DFT results

r2SCAN ΔSCF on r2SCAN+rVV10 geometries predicts that a Ti atom (in Br2Ti; bonded to 2 Br, and to 4 W of the surface) of reacted TiBr4 (split into Br2Ti (on W) and 2 × Br (on W)) on adsorbate-free W(110) (adsorbed at an areal density of 0.88/nm²) (remark: its lab check passed, but had no case like this; its calibration, in a metal, may not carry over; other products may be lower; less sure for a transition metal in a compound) has a Ti 2p3/2 core-level binding energy relative to EF (calibrated against one experimental peak) of 454.17 eV. r2SCAN ΔSCF on r2SCAN+rVV10 geometries predicts that a surface Ti atom (bonded to 8 Si, and to N of the adsorbate; 0.1 Å above the adsorbate-free surface's top heavy atom; one of 2 alike) beside intact adsorbed Sn(NMe2)4 on bare C54-phase TiSi₂(001) (adsorbed at an areal density of 0.64/nm²) (remark: its lab check passed, but had no case like this; the thin slab distorts; the surface is metastable, as it has a lower form; partly dissociated, with a bond stretched by over 18%; its calibration, in a metal, may not carry over; at best metastable, as a reacted form is lower) has a Ti 2p3/2 core-level binding energy relative to EF (calibrated against one experimental peak) of 454.28 eV. r2SCAN ΔSCF on r2SCAN+rVV10 geometries gives a surface Ti atom (bonded to 5 O, and to I of the adsorbate; 0.6 Å below the adsorbate-free surface's top heavy atom) beside reacted SiH2I2 (split into H2ISi (on O and Ti) and I (on Ti)) on pristine (101) facet of anatase TiO₂ (adsorbed at an areal density of 0.86/nm²) (remark: its lab check passed, but had no case like this; its calibration, in a metal, may not carry over; other products may be lower; less sure for a transition metal in a compound) a Ti 2p3/2 binding energy (referenced to the vacuum level of the adsorbate-free surface, calibrated to one measured line) of 463.20 eV. RPBE ΔSCF on r2SCAN+rVV10 geometries gives a Ti atom (bonded to 4 F, and to O of the surface) of intact adsorbed TiF4 on 0.25 ML O(fcc)/Ir(111)-(2×2) (adsorbed at an areal density of 0.98/nm²) (remark: its lab check passed, but had no case like this; partly dissociated, with a bond stretched by over 18%; its calibration, in a metal, may not carry over; a bond of the surface opens; less sure for a transition metal in a compound) a Ti 2p3/2 core-level binding energy relative to EF (calibrated against one experimental peak) of 456.12 eV. RPBE ΔSCF on r2SCAN+rVV10 geometries predicts that a surface Ti atom (bonded to 5 N, and to Cl of the adsorbate; 0.1 Å below the adsorbate-free surface's top heavy atom; one of 3 alike) beside the adsorbed product of the step AlCl3 → AlCl2* + Cl* on clean TiN(100) (adsorbed at an areal density of 0.86/nm²) (remark: its lab check passed, but had no case like this; its calibration, in a metal, may not carry over; the product may have lower forms) has a Ti 2p3/2 core-level binding energy relative to EF (calibrated against one experimental peak) of 454.89 eV. PBEsol ΔSCF on r2SCAN geometries gives a Ti atom (bonded to 1 C at 2.15 Å, 2 O at 2.22 to 2.28 Å and 2 Al at 2.93 to 3.14 Å; bonded to the added O; in the electrode's outer plane) at interstitial O (1.2 Å outside the electrode's outer plane) in a stack of Ti₃AlC(001)/amorphous HfO₂/Ti₃AlC(001) (remark: atoms' shifts narrowly missed their lab check; one small model of the interface; includes a wider rearrangement of the stack; the stack's own moments are left out) a Fermi-level-referenced Ti 2p3/2 binding energy (calibrated with one measured line) of 454.97 eV, a ΔEB(Ti 2p) relative to the electrode-interior average without the defect of 0.35 eV, a Ti 2p binding energy shift due to initial-state effects, relative to the line averaged over the electrode interior before the defect is introduced of 0.54 eV and a contribution of final-state effects to the titanium 2p XPS shift from the mean peak position inside the electrode of the defect-free system of -0.19 eV. PBEsol ΔSCF on r2SCAN+rVV10 geometries predicts that a Ti atom (in Cl3Ti; bonded to 3 Cl, and to 3 O of the surface) of the adsorbed product of the step O-H* + TiCl4 → O-TiCl3* + HCl on a-Ta₂O₅ (4.7 OH/nm²) (adsorbed at an areal density of 0.79/nm²) (remark: its lab check passed, but had no case like this; one small patch, and a learned potential made the glass; the surface is metastable, as it has a lower form; its calibration, in a metal, may not carry over; the product may have lower forms; less sure, as electrons probably drifted into a level that the hole pulls down; less sure for a transition metal in a compound) has a Ti 2p3/2 binding energy (referenced to the vacuum level of the adsorbate-free surface, calibrated to one measured line) of 462.39 eV. RPBE ΔSCF on r2SCAN+rVV10 geometries gives a Ti atom (in Cl2Ti; bonded to 2 Cl, and to 4 Rh of the surface) of the adsorbed product of the step TiCl3* → TiCl2* + Cl* (earlier: TiCl4 dissociates at its bond to Cl) on adsorbate-free Rh(111) (adsorbed at an areal density of 1.01/nm²) (remark: its lab check passed, but had no case like this; its calibration, in a metal, may not carry over; the product may have lower forms; less sure for a transition metal in a compound) a Ti 2p3/2 core-level binding energy relative to EF (calibrated against one experimental peak) of 454.49 eV. r2SCAN ΔSCF on r2SCAN+rVV10 geometries gives a Ti atom (in a molecule with no bond to the surface; bonded to 4 Br) of intact adsorbed TiBr4 on a-SiO₂ (4.1 OH/nm²) (adsorbed at an areal density of 0.69/nm²) (remark: its lab check passed, but had no case like this; one small patch, and a learned potential made the glass; the surface is metastable, as it has a lower form; its calibration, in a metal, may not carry over; less sure for a transition metal in a compound) a Ti 2p3/2 binding energy (referenced to the vacuum level of the adsorbate-free surface, calibrated to one measured line) of 463.50 eV. RPBE ΔSCF on r2SCAN+rVV10 geometries gives a surface Ti atom (bonded to H and 9 Ti, and to Si of the adsorbate; 0.1 Å above the adsorbate-free surface's top heavy atom) beside the adsorbed product of the step SiH4 → SiH3* + H* on adsorbate-free Ti(0001) (adsorbed at an areal density of 0.84/nm²) (remark: its lab check passed, but had no case like this; the product may have lower forms) a Ti 2p3/2 core-level binding energy relative to EF (calibrated against one experimental peak) of 453.62 eV and a ΔBE(Ti 2p3/2) vs. the substrate peak of -0.12 eV. HSE06 ΔSCF on r2SCAN+rVV10 geometries gives a Ti atom (in Cl3Ti; bonded to 3 Cl, and to S of the surface) of the adsorbed product of the step S-H* + TiCl4 → S-TiCl3* + HCl on Ge(100)-2×1 surface saturated with H–Ge–Ge–SH dimers, all oriented the same way within a row (adsorbed at an areal density of 0.78/nm²) (remark: its lab check passed, but had no case like this; its calibration, in a metal, may not carry over; the product may have lower forms; less sure, as electrons probably drifted into a level that the hole pulls down; less sure for a transition metal in a compound) a Ti 2p3/2 binding energy (referenced to the vacuum level of the adsorbate-free surface, calibrated to one measured line) of 461.84 eV. PBEsol ΔSCF on r2SCAN geometries predicts that a Ti atom (bonded to 1 H at 1.76 Å and 6 N at 2.12 to 2.20 Å; bonded to the added H; 4.2 Å into the electrode from the electrode's outer plane against the amorphous HfO2) at interstitial H (3.2 Å into the electrode from the electrode's outer plane against the amorphous HfO2) in a stack of amorphous HfO₂/amorphous SiO₂ stack sandwiched between TiN(001) electrodes with 1.7 additional oxygen atoms/nm² (remark: atoms' shifts narrowly missed their lab check; one small model of the interface; the stack has a lower, rebuilt form) has a Fermi-level-referenced Ti 2p3/2 binding energy (calibrated with one measured line) of 455.45 eV, a ΔEB(Ti 2p) relative to the electrode-interior average without the defect of -0.12 eV, a Ti 2p binding energy shift due to initial-state effects, relative to the line averaged over the electrode interior before the defect is introduced of -0.07 eV and a contribution of final-state effects to the titanium 2p XPS shift from the mean peak position inside the electrode of the defect-free system of -0.05 eV. PBEsol ΔSCF on r2SCAN geometries gives a Ti atom (bonded to 5 N at 2.11 to 2.16 Å and 1 Si at 2.78 Å; 1.9 Å from the defect's centre; in the electrode's outer plane) at an O vacancy (1.9 Å into the amorphous SiO2 from the electrode's outer plane) in a stack of amorphous SiO2 between TiN(001) electrodes with 1.7 more O per nm² (remark: atoms' shifts narrowly missed their lab check; one small model of the interface) a Fermi-level-referenced Ti 2p3/2 binding energy (calibrated with one measured line) of 455.71 eV, a ΔEB(Ti 2p) relative to the electrode-interior average without the defect of 0.17 eV, a Ti 2p binding energy shift due to initial-state effects, relative to the line averaged over the electrode interior before the defect is introduced of 0.17 eV and a contribution of final-state effects to the titanium 2p XPS shift from the mean peak position inside the electrode of the defect-free system of 0.00 eV. PBEsol ΔSCF on r2SCAN geometries predicts that a Ti atom (bonded to 1 O at 1.98 Å and 5 N at 2.03 to 2.18 Å; 2.9 Å from the defect's centre; in the electrode's outer plane) at N on O's site (0.7 Å outside the electrode's outer plane) in a stack of MIM structure with a monoclinic ZrO₂(010) dielectric, TiN(001) electrodes and 5.5 × 10¹⁴ cm⁻² of excess O (remark: atoms' shifts narrowly missed their lab check; one small model of the interface; includes a wider rearrangement of the stack; atoms move off their sites) has a Fermi-level-referenced Ti 2p3/2 binding energy (calibrated with one measured line) of 456.14 eV, a ΔEB(Ti 2p) relative to the electrode-interior average without the defect of 0.65 eV, a Ti 2p binding energy shift due to initial-state effects, relative to the line averaged over the electrode interior before the defect is introduced of 0.51 eV and a contribution of final-state effects to the titanium 2p XPS shift from the mean peak position inside the electrode of the defect-free system of 0.14 eV.